Calculated properties

Within HSE06, the chlorine interstitial at the interface between AlAs and the GaAs(001) substrate (sheet concentration of 1.56×10¹⁴ atoms/cm²) is found to have a relative energy of an interstitial in the bulk of GaAs (main interface site as zero) of 0.40 eV and an interstitial site energy at the interface, referenced to the main interface site of 0.00 eV.

Bi_Si at the B-type NiSi2/Si(111) interface (sheet concentration of 1.95×10¹⁴ atoms/cm²) was studied in HSE06 (remark: a nearly equal site gives another shift; an idealized interface; the same calculation in r2SCAN failed its lab check), where its substitutional impurity energy in the bulk of the silicon, referenced to the principal interfacial site equals 0.73 eV, its energy at the substitutional site in the third Si atomic layer relative to the main interface site equals 0.38 eV, its relative energy E_rel on a lattice site in the 1st atomic plane of Si (main interface site taken as zero) equals 0.15 eV, its impurity energy on the Si sublattice in the first atomic plane of NiSi2, referenced to the principal interfacial site equals 0.00 eV and its dopant energy on the Si sublattice deep inside NiSi2, relative to the primary interface site equals 1.74 eV.

Within r2SCAN, Ga in place of Si at the interface of CoSi2(111) on Si(111), type A (1.95×10¹⁴ per cm²) (remark: the contact is strongly strained; an idealized interface; this method failed its lab check) is found to have a substitutional impurity energy in the bulk of the silicon, referenced to the principal interfacial site of 0.72 eV, an energy change on moving the solute from the main interface site to a substitutional site in the 6th Si atomic layer of 0.63 eV, an energy at the substitutional site in the third Si atomic layer relative to the main interface site of 0.36 eV, a ΔE (substituting for Si in Si atomic layer 2, relative to the main interface site) of 0.00 eV, a relative energy E_rel on a lattice site in the 1st atomic plane of Si (main interface site taken as zero) of 0.02 eV and an impurity energy on the Si sublattice in the first atomic plane of CoSi2, referenced to the principal interfacial site of 0.11 eV.

TiC(111)/4H-SiC(0001) interface with O substituted for C (sheet concentration of 3.05×10¹⁴ atoms/cm²) was studied in HSE06 (remark: a lone dopant may differ; an idealized interface; the same calculation in r2SCAN failed its lab check on Si and Ge), where its substitutional site energy on the C site in the interior of 4H-SiC, relative to the main interface site equals 3.46 eV, its ΔE(X_C, 4th atomic layer of 4H-SiC) vs. main interface site equals 3.67 eV, its site energy when replacing carbon in the second atomic layer of TiC, with the main interface site taken as zero equals 0.00 eV and its dopant energy on the C sublattice deep inside TiC, relative to the primary interface site equals -0.68 eV.

Within r2SCAN, S_Si at the B-type CoSi2/Si(111) interface (sheet concentration of 1.95×10¹⁴ atoms/cm²) (remark: the contact is strongly strained; a lone dopant may differ; an idealized interface; this method failed its lab check) is found to have a substitutional impurity energy in the bulk of the silicon, referenced to the principal interfacial site of 1.59 eV, an energy change on moving the solute from the main interface site to a substitutional site in the 6th Si atomic layer of 1.91 eV, an energy at the substitutional site in the third Si atomic layer relative to the main interface site of 1.76 eV, a ΔE (substituting for Si in Si atomic layer 2, relative to the main interface site) of 0.00 eV, a relative energy E_rel on a lattice site in the 1st atomic plane of Si (main interface site taken as zero) of 1.35 eV and an impurity energy on the Si sublattice in the first atomic plane of CoSi2, referenced to the principal interfacial site of 1.12 eV.

Within r2SCAN, SiO2/Si(001):Te_Si, interface site, graded model (sheet concentration of 1.69×10¹⁴ atoms/cm²) (remark: another sort of site lies lower; energies inside the oxide are probably several eV too high; a lone dopant may differ; an idealized interface; this method failed its lab check) is found to have a substitutional impurity energy in the bulk of the silicon, referenced to the principal interfacial site of 0.99 eV, an energy change on moving the solute from the main interface site to a substitutional site in the 6th Si atomic layer of 1.02 eV, an energy at the substitutional site in the third Si atomic layer relative to the main interface site of 1.03 eV, a ΔE (substituting for Si in Si atomic layer 2, relative to the main interface site) of 0.57 eV, a relative energy E_rel on a lattice site in the 1st atomic plane of Si (main interface site taken as zero) of 0.00 eV and an interface O-site substitution energy relative to the main interface site of -0.42 eV.

Within r2SCAN, Sn in place of Ge or Si at the interface of Si0.5Ge0.5 on Ge(001) (1.55×10¹⁴ per cm²) (remark: the alloy is an ordered stand-in) is found to have a dopant energy on the Si sublattice deep inside Si0.5Ge0.5, relative to the primary interface site of 0.04 eV and a dopant energy on the Ge sublattice deep inside Si0.5Ge0.5, relative to the primary interface site of 0.04 eV.

NiSi2(111)/Si(111) interface (type B) with Pt substituted for Ni (sheet concentration of 1.95×10¹⁴ atoms/cm²) was studied in r2SCAN (remark: an idealized interface; this method failed its lab check), where its substitutional impurity energy in the bulk of the silicon, referenced to the principal interfacial site equals 1.39 eV, its site energy when replacing nickel in the second atomic layer of NiSi2, with the main interface site taken as zero equals 0.00 eV and its dopant energy on the Ni sublattice deep inside NiSi2, relative to the primary interface site equals 0.24 eV.